| Compound | System | Functional | Result |
|---|---|---|---|
| Ga6Te2SSe3 | sheet | PET-MAD-S 1.6 (machine-learned potential) | average in-plane Young's modulus of the sheet 67.74 N/m |
| Mg3Br4Cl2 | sheet | PET-MAD-S 1.6 (machine-learned potential) | average in-plane Young's modulus of the sheet 35.85 N/m |
| B3P2N | sheet | CHGNet 0.3.0 (machine-learned potential) | average in-plane Young's modulus of the sheet 61.11 N/m |
| Si3C5 | sheet | GGA-PBEsol | average in-plane Young's modulus of the sheet 182.4 N/m |
| InGaSSe | sheet | PET-OMAD-S (machine-learned potential) | average in-plane Young's modulus of the sheet 58.85 N/m |
| HfSe2 (hafnium(IV) selenide) | sheet | GGA-PBEsol | average in-plane Young's modulus of the sheet 71.26 N/m |
| Al4TeSeS2 | sheet | MACE-MPA-0 (machine-learned potential) | average in-plane Young's modulus of the sheet 48.20 N/m |
| Mo3Se2S4 | sheet | Stillinger-Weber (force field) | average in-plane Young's modulus of the sheet 97.05 N/m |
| ordered AlSe0.5S0.5 | sheet | PET-OMat-S (machine-learned potential) | average in-plane Young's modulus of the sheet 69.85 N/m |
| Al3BN4 | sheet | SevenNet-0 (machine-learned potential) | average in-plane Young's modulus of the sheet 119.4 N/m |
| CrCl3 | sheet | CHGNet 0.3.0 (machine-learned potential) | average in-plane Young's modulus of the sheet 29.03 N/m |
| ordered AlTe0.5S0.5 | sheet | GGA-PBEsol | average in-plane Young's modulus of the sheet 66.97 N/m |
| CdPO3 | sheet | GGA-PBEsol | average in-plane Young's modulus of the sheet 68.30 N/m |
| B2PN | sheet | GFN1-xTB (tight binding) | average in-plane Young's modulus of the sheet 166.9 N/m |
| C (carbon) | sheet | GGA-PBE | average in-plane Young's modulus of the sheet 166.0 N/m |
| ordered In0.75Ga0.25Te | sheet | r²SCAN | average in-plane Young's modulus of the sheet 48.15 N/m; ΔE_mix vs. isostructural 2D InTe and 2D GaTe 12.82 meV atom⁻¹ |